Compound & Space group & Case & Theory & Remark & Result \\
\hline
Ag$_{2}$ZnSnS$_{2}$Te$_{2}$ & Ama2, no. 40 & - & DFT (PBEsol) & - & average volume per atom 26.5 A^3/atom \\
B$_{2}$GaAl$_{2}$N$_{5}$ & I$\bar{4}$m2, no. 119 & - & HSE06 hybrid DFT & - & calculated bandgap 4.29 eV \\
HfSn$_{2}$S$_{4}$Se$_{2}$ & P$\bar{3}$m1, no. 164 & - & r2SCAN meta-GGA & doubtful: it includes the strain energy of another functional's geometry & formation energy -0.91 eV atom⁻¹ \\
TiSOCl6 & P-1 & at 1 GPa & r²SCAN+D3(BJ) & - & average volume per atom 22.7 A^3/atom \\
Ru3Ge & Fm-3m & - & r2SCAN meta-GGA & doubtful & average volume per atom 14.1 A^3/atom \\
Ba$_{2}$CaRuSe$_{6}$ & I4/m, no. 87 & (001)-plane biaxial strain: +1.2% & r2SCAN meta-GGA & - & average volume per atom 28.2 A^3/atom \\
KTlO & C2/m, no. 12 & ε_[010] = -3.6%, uniaxial & HSE06 hybrid DFT & - & calculated bandgap 1.80 eV \\
NaGaS$_{2}$ & I$\bar{4}$2d, no. 122 & keeping the AgGaS$_{2}$ lattice & HSE06 hybrid DFT & - & calculated bandgap 4.31 eV \\
CN & P6$_{3}$mc, no. 186 & - & DFT (PBEsol) & - & average volume per atom 6.2 A^3/atom \\
Pb$_{2}$MnGa$_{2}$O$_{6}$ & R$\bar{3}$m, no. 166 & at 5 gigapascals & DFT (PBEsol) & - & mean density of states in a window of roughly ±0.4 eV centred on E$_{F}$ 0.340 states/eV per atom; spin polarization P close to the Fermi level -41.89 %; maximum atom-resolved spin moment 2.248 μB \\
C2N2Te3 & Pnma & - & rVV10 & - & calculated bandgap 1.26 eV \\
Na$_{2}$ScFeO$_{4}$ & P2/m, no. 10 & - & r2SCAN meta-GGA & - & maximum atom-resolved spin moment 4.103 μB \\
La$_{4}$PdPt$_{3}$Si$_{4}$ & Cc, no. 9 & - & PET-OMat-S (machine-learned potential) & - & K$_{0}$ 100 GPa \\
GdAu$_{2}$Mg & Fm$\bar{3}$m, no. 225 & - & PET-OMat-S (machine-learned potential) & - & lowest zone-centre optic mode frequency (negative when imaginary) 55.81 1/cm \\
Hf$_{2}$Co$_{2}$Cu & P4/mbm, no. 127 & keeping the Hf$_{2}$Co$_{2}$Au lattice & r2SCAN meta-GGA & - & mean nearest-neighbor separation 2.582 Å; Cu-site bond length averaged over the 14 nearest neighbours 2.983 Å \\
BaZrIrAl & F-43m & - & MACE-MPA-0 (machine-learned potential) & - & lowest zone-centre optic mode frequency (negative when imaginary) 79.68 1/cm \\